BiSb (bismuth antimonide) (R-3m) / r2SCAN+rVV10 / ratio of the second-largest to the largest principal plasma energy: 1 / fraction of incident solar radiation absorbed by a flat surface: 28 % / daylight transmittance at a film thickness of 10 nm: 9 % / plasmonic quality factor −ε1/ε2 at 633 nm: 0.26 / spectral reflectance at 633 nm: 72 % / ΔR between polarizations at 633 nm: 6 points
AuInGa (R-3m) / r2SCAN meta-GGA / ratio of the second-largest to the largest principal plasma energy: 1 / fraction of incident solar radiation absorbed by a flat surface: 25 % / daylight transmittance at a film thickness of 10 nm: 12 % / plasmonic quality factor −ε1/ε2 at 350 nm: 2.05 / spectral reflectance at 350 nm: 77 % / ΔR between polarizations at 350 nm: 0 points
Zr2CN (Fd-3m) / r2SCAN meta-GGA / ratio of the second-largest to the largest principal plasma energy: 1 / fraction of incident solar radiation absorbed by a flat surface: 42 % / daylight transmittance at a film thickness of 10 nm: 72 % / plasmonic quality factor −ε1/ε2 at 633 nm: 0.45 / spectral reflectance at 633 nm: 38 % / ΔR between polarizations at 633 nm: 0 points
YGe3 (Cmmm) / r2SCAN meta-GGA / ratio of the second-largest to the largest principal plasma energy: 0.96 / fraction of incident solar radiation absorbed by a flat surface: 35 % / daylight transmittance at a film thickness of 10 nm: 27 % / plasmonic quality factor −ε1/ε2 at 633 nm: 0.45 / spectral reflectance at 633 nm: 65 % / ΔR between polarizations at 633 nm: 26 points
ordered Hf0.5Ti2.5N2 (C2/m) / r2SCAN meta-GGA / ratio of the second-largest to the largest principal plasma energy: 0.88 / fraction of incident solar radiation absorbed by a flat surface: 43 % / daylight transmittance at a film thickness of 200 nm: 0.00 % / plasmonic quality factor −ε1/ε2 at 555 nm: 0.16 / spectral reflectance at 555 nm: 54 % / ΔR between polarizations at 555 nm: 9 points
CaMgCoH6 (F-43m) / r2SCAN meta-GGA / ratio of the second-largest to the largest principal plasma energy: 1 / fraction of incident solar radiation absorbed by a flat surface: 66 % / daylight transmittance at a film thickness of 200 nm: 18 % / plasmonic quality factor −ε1/ε2 at 555 nm: 0.00 / spectral reflectance at 555 nm: 8 %
Cr2C (dichromium carbide) (Pnnm) / r2SCAN meta-GGA (remark: only rough, in a semimetal) / ratio of the second-largest to the largest principal plasma energy: 0.85
ErSiS (P3m1) / r2SCAN meta-GGA / ratio of the second-largest to the largest principal plasma energy: 1 / fraction of incident solar radiation absorbed by a flat surface: 45 % / daylight transmittance at a film thickness of 10 nm: 70 % / plasmonic quality factor −ε1/ε2 at 633 nm: 0.91 / spectral reflectance at 633 nm: 51 % / ΔR between polarizations at 633 nm: 23 points
NiRh3Si8 (Pm-3m) / r2SCAN meta-GGA / ratio of the second-largest to the largest principal plasma energy: 1 / fraction of incident solar radiation absorbed by a flat surface: 42 % / daylight transmittance at a film thickness of 10 nm: 40 % / plasmonic quality factor −ε1/ε2 at 633 nm: 0.32 / spectral reflectance at 633 nm: 51 % / ΔR between polarizations at 633 nm: 0 points
CaAlN (P4/nmm) / r2SCAN meta-GGA / ratio of the second-largest to the largest principal plasma energy: 1 / fraction of incident solar radiation absorbed by a flat surface: 48 % / daylight transmittance at a film thickness of 10 nm: 62 % / plasmonic quality factor −ε1/ε2 at 800 nm: 1.11 / spectral reflectance at 800 nm: 66 % / ΔR between polarizations at 800 nm: 56 points
Cs2Au3 (Immm) / r2SCAN meta-GGA / ratio of the second-largest to the largest principal plasma energy: 0.95 / fraction of incident solar radiation absorbed by a flat surface: 62 % / plasmonic quality factor −ε1/ε2 at 1550 nm: 1.30 / spectral reflectance at 1550 nm: 59 % / ΔR between polarizations at 1550 nm: 68 points
BaTi5N6 (P4/nmm) / r2SCAN meta-GGA / ratio of the second-largest to the largest principal plasma energy: 1 / fraction of incident solar radiation absorbed by a flat surface: 51 % / daylight transmittance at a film thickness of 10 nm: 63 % / plasmonic quality factor −ε1/ε2 at 633 nm: 0.33 / spectral reflectance at 633 nm: 46 % / ΔR between polarizations at 633 nm: 20 points
IrSn2 (Fm-3m) / r2SCAN meta-GGA / ratio of the second-largest to the largest principal plasma energy: 1 / fraction of incident solar radiation absorbed by a flat surface: 41 % / daylight transmittance at a film thickness of 10 nm: 37 % / plasmonic quality factor −ε1/ε2 at 633 nm: 0.22 / spectral reflectance at 633 nm: 49 % / ΔR between polarizations at 633 nm: 0 points
K2In2BiSb (Cm) / r2SCAN+rVV10 (remark: only rough, in a semimetal) / ratio of the second-largest to the largest principal plasma energy: 0.57
Tl3TaS2 (P-6m2) / r2SCAN+rVV10 / ratio of the second-largest to the largest principal plasma energy: 1 / fraction of incident solar radiation absorbed by a flat surface: 34 % / daylight transmittance at a film thickness of 10 nm: 39 % / plasmonic quality factor −ε1/ε2 at 633 nm: 0.67 / spectral reflectance at 633 nm: 65 % / ΔR between polarizations at 633 nm: 14 points
Mg2AlTi9N12 (P2/m) / r2SCAN meta-GGA / ratio of the second-largest to the largest principal plasma energy: 0.72 / fraction of incident solar radiation absorbed by a flat surface: 43 % / daylight transmittance at a film thickness of 10 nm: 71 % / plasmonic quality factor −ε1/ε2 at 633 nm: 0.78 / spectral reflectance at 633 nm: 51 % / ΔR between polarizations at 633 nm: 26 points
Sn5As2Te2 (P-3m1) / r2SCAN meta-GGA / ratio of the second-largest to the largest principal plasma energy: 0.98 / fraction of incident solar radiation absorbed by a flat surface: 25 % / daylight transmittance at a film thickness of 10 nm: 12 % / plasmonic quality factor −ε1/ε2 at 250 nm: 1.07 / spectral reflectance at 250 nm: 55 % / ΔR between polarizations at 250 nm: 3 points
SmAl2C2 (Pnma) / r2SCAN meta-GGA / ratio of the second-largest to the largest principal plasma energy: 0.77 / fraction of incident solar radiation absorbed by a flat surface: 59 % / daylight transmittance at a film thickness of 200 nm: 3 % / plasmonic quality factor −ε1/ε2 at 555 nm: 0.00 / spectral reflectance at 555 nm: 25 % / ΔR between polarizations at 555 nm: 4 points
Sc3Si5 (P-62m) / r2SCAN meta-GGA / ratio of the second-largest to the largest principal plasma energy: 1 / fraction of incident solar radiation absorbed by a flat surface: 41 % / daylight transmittance at a film thickness of 10 nm: 17 % / plasmonic quality factor −ε1/ε2 at 633 nm: 0.00 / spectral reflectance at 633 nm: 54 % / ΔR between polarizations at 633 nm: 3 points
Ca2Zn17 (R-3m) / r2SCAN meta-GGA / ratio of the second-largest to the largest principal plasma energy: 1 / fraction of incident solar radiation absorbed by a flat surface: 27 % / daylight transmittance at a film thickness of 10 nm: 13 % / plasmonic quality factor −ε1/ε2 at 633 nm: 0.27 / spectral reflectance at 633 nm: 65 % / ΔR between polarizations at 633 nm: 1 points
Li2MgGa4 (P63/mmc) / r2SCAN meta-GGA / ratio of the second-largest to the largest principal plasma energy: 1 / fraction of incident solar radiation absorbed by a flat surface: 39 % / daylight transmittance at a film thickness of 10 nm: 7 % / plasmonic quality factor −ε1/ε2 at 300 nm: 1.43 / spectral reflectance at 300 nm: 75 % / ΔR between polarizations at 300 nm: 5 points
NiCrO2 (P21/m), wavelength: 633, thickness: 10 / r2SCAN meta-GGA (remark: only rough, in a semimetal) / ratio of the second-largest to the largest principal plasma energy: 0.93
Er5Hg2Te2 (Cmce) / r2SCAN meta-GGA / ratio of the second-largest to the largest principal plasma energy: 0.98 / fraction of incident solar radiation absorbed by a flat surface: 53 % / daylight transmittance at a film thickness of 10 nm: 38 % / plasmonic quality factor −ε1/ε2 at 250 nm: 0.00 / spectral reflectance at 250 nm: 38 % / ΔR between polarizations at 250 nm: 11 points
Mg4Ti2O3N3 (P-3m1) / r2SCAN meta-GGA / ratio of the second-largest to the largest principal plasma energy: 1 / fraction of incident solar radiation absorbed by a flat surface: 71 % / daylight transmittance at a film thickness of 200 nm: 3 % / plasmonic quality factor −ε1/ε2 at 555 nm: 0.00 / spectral reflectance at 555 nm: 19 % / ΔR between polarizations at 555 nm: 12 points
gamma-MoC (P-6m2) / r2SCAN meta-GGA / ratio of the second-largest to the largest principal plasma energy: 1 / fraction of incident solar radiation absorbed by a flat surface: 52 % / daylight transmittance at a film thickness of 10 nm: 20 % / plasmonic quality factor −ε1/ε2 at 633 nm: 0.00 / spectral reflectance at 633 nm: 47 % / ΔR between polarizations at 633 nm: 7 points
Mg4PdAu3 (Im-3m) / r2SCAN meta-GGA / ratio of the second-largest to the largest principal plasma energy: 1 / fraction of incident solar radiation absorbed by a flat surface: 16 % / color coordinate difference a* − b*: -12
Sb5Te4 (P-3m1) / r2SCAN+D4 / ratio of the second-largest to the largest principal plasma energy: 1 / fraction of incident solar radiation absorbed by a flat surface: 19 % / imaginary part of the interband dielectric function averaged over 800–2500 nm: 95.2
Bi9Te (R3m) / r2SCAN+rVV10 / ratio of the second-largest to the largest principal plasma energy: 1 / fraction of incident solar radiation absorbed by a flat surface: 20 % / daylight transmittance at a film thickness of 10 nm: 16 % / plasmonic quality factor −ε1/ε2 at 633 nm: 1.53 / spectral reflectance at 633 nm: 85 % / ΔR between polarizations at 633 nm: 3 points
Pb5Po2Te2 (P4/nmm) / r2SCAN meta-GGA / ratio of the second-largest to the largest principal plasma energy: 1 / fraction of incident solar radiation absorbed by a flat surface: 36 % / daylight transmittance at a film thickness of 10 nm: 8 % / plasmonic quality factor −ε1/ε2 at 250 nm: 0.92 / spectral reflectance at 250 nm: 53 % / ΔR between polarizations at 250 nm: 9 points
Sn3SbTe2 (Immm) / r2SCAN+rVV10 / ratio of the second-largest to the largest principal plasma energy: 0.73 / fraction of incident solar radiation absorbed by a flat surface: 28 % / plasmonic quality factor −ε1/ε2 at 350 nm: 1.88 / spectral reflectance at 350 nm: 78 % / ΔR between polarizations at 350 nm: 0 points
ZrN (P63/mmc) / r2SCAN+rVV10 / ratio of the second-largest to the largest principal plasma energy: 0.47 / fraction of incident solar radiation absorbed by a flat surface: 52 % / daylight transmittance at a film thickness of 10 nm: 57 % / plasmonic quality factor −ε1/ε2 at 633 nm: 0.00 / spectral reflectance at 633 nm: 46 % / ΔR between polarizations at 633 nm: 47 points
Sc2PdAu3 (P4mm) / r2SCAN meta-GGA / ratio of the second-largest to the largest principal plasma energy: 1 / fraction of incident solar radiation absorbed by a flat surface: 52 % / color coordinate difference a* − b*: -6.0